r2SCAN with HSE06 band edges predicts that Mg on Si's site in olivine-type Mg2SiS4 (Pnma) (in the growth that favours it most) (remark: further charges may be stable) has a formation energy (charge +3, Fermi level at VBM) of 0.80 eV, a formation energy (charge +2, Fermi level at VBM) of 1.04 eV, a formation energy (charge +1, Fermi level at VBM) of 2.25 eV, a formation energy (charge 0, Fermi level at VBM) of 2.98 eV, a formation energy (charge -1, Fermi level at VBM) of 3.81 eV and a formation energy (charge -2, Fermi level at VBM) of 5.22 eV.
hybrid DFT (HSE06) predicts that Zn on Ag's site in Ag2Zn3F8 (C2/m) has a trap level E_t − E_v (1+/0) of 3.48 eV and a trap depth E_c − E_t (1+/0) of 0.12 eV.
r2SCAN+rVV10 gives a neutral V_In center in In2GaAs3 (I-4m2) (In-rich) (remark: ends as As on In's site beside a vacancy of As) an E_form of 3.00 eV.
DFT (r2SCAN) gives the (110) surface of cubic Laves phase CaNi2 (top layer half a layer of Ni, then CaNi) a vacuum work function of 3.50 eV.
r2SCAN with HSE06 band edges predicts that a Ga_Be center in beryllium monoxide (P4_2/mnm) has a trap level E_t − E_v (1+/1−) of 6.59 eV, a trap depth E_c − E_t (1+/1−) of 2.55 eV, a trap level E_t − E_v (1−/3−) of 8.35 eV and a trap depth E_c − E_t (1−/3−) of 0.79 eV.
r2SCAN+rVV10 predicts that the (01-12) surface of Li(O2)4 (R-3m) (ending in 2 O over 2 O and Li) has a vacuum work function of 4.74 eV.
r2SCAN+rVV10 gives the (010) surface of rubidium calcium tribromide (Pnma) (top layer half a layer of RbBr, then Br, from the bulk band edges) an EA of 1.27 eV.
r2SCAN+rVV10 predicts that BaNi (R-3m) has a closest Ni–Ni contact distance of 2.41 angstrom and a nearest-neighbour Ba–Ni distance of 3.17 angstrom.